- (100) GaNbZr surface in I4/mmm, #139, 7.6 Å slab: DFT-HSE06 work function 3.6 eV
- (100) In3Pd2 surface in P4/mbm, #127, 7.3 Å slab: DFT-HSE06 work function 4.5 eV
- (0001) Bi2CaIn2 surface in P63/mmc, #194, 9.2 Å slab: DFT-PBEsol work function 4.0 eV
- (010) Al2Ti surface in Pmmn, #59, 7.5 Å slab: DFT-r2SCAN work function 4.0 eV
- (0001) Ni9Ti2Zr surface in R-3m, #166, 6.2 Å slab: DFT-r2SCAN work function 4.9 eV
- (100) Cu2MnZn6 surface in C2/m, #12, 10.5 Å slab: DFT-PBEsol (remark: not the ground state) work function 4.0 eV
- (100) Ag3CaIn surface in I4mm, #107, 6.2 Å slab: DFT-HSE06 work function 3.3 eV
- SrRh2Zn, (11-20) film, about 11 Å thick (on the ordered crystal's own axes): DFT-r2SCAN work function 3.7 eV
- S8Sn2TaTi in P2/m, #10, 2D sheet, thickness 1 layer: HSE06+D3(BJ) (remark: doubtful) work function 5.7 eV
- Nb in P63/mmc, (10-10) surface, 9.4 Å film: DFT-PBEsol work function 4.2 eV [measured: Nb (Im-3m): work function = 4 eV (W0 in W = W0 + alpha T, extrapolated to 0 K, thermionic emission)]
- Ag6Al, (101) slab, film thickness ~9 Å, {771}-oriented with respect to the parent cubic axes, Zn in place of the outermost Ag: DFT-PBEsol work function 4.2 eV
- MgIr4 in I4/m, (110) surface, 8.6 Å film: DFT-r2SCAN work function 5.2 eV
- (110) Y5Zn surface in P4/mmm, #123, 5.0 Å slab: DFT-r2SCAN work function 2.9 eV
- (101) Mg5Pt3 surface in I4/mcm, #140, 11.7 Å slab: HSE12s work function 3.6 eV
- PbS2 (lead(IV) sulfide), (010) slab, t ≈ 10 Å, outermost Pb atoms replaced with Ge: DFT-PBEsol (remark: doubtful) work function 4.6 eV
- GaNiSc2, (110) slab, film thickness ~9 Å, plane indexed on the ordered lattice, Cu replacing the outermost Ni atoms: DFT-HSE06 work function 3.8 eV
- Ca3Al2Si2 in Immm, (010) surface, 11.1 Å film: DFT-PBEsol work function 3.4 eV
- YRh4Ge2 in P42/mnm, (001) surface, 5.8 Å film: DFT-r2SCAN work function 4.4 eV
- (100) N4TaTi4 surface in I4/m, #87, 13.3 Å slab: DFT-HSE06 work function 2.8 eV
- Sc2C (discandium carbide) in R-3m, #166, (10-11) slab, 14.1 Å slab: DFT-PBEsol work function 2.8 eV
- (101) Co2CuPt3 surface in P4/mmm, #123, 10.4 Å slab: DFT-r2SCAN work function 4.7 eV
- (11-20) CuPdSn2 surface in P-3m1, #164, 6.1 Å slab: DFT-r2SCAN work function 4.2 eV
- (010) Al2BaMgSi surface in Imm2, #44, 9.2 Å slab: rev-vdW-DF2 work function 3.5 eV
- La6Ru2Zn in C2/m, (010) surface, 7.8 Å film: DFT-HSE06 work function 2.8 eV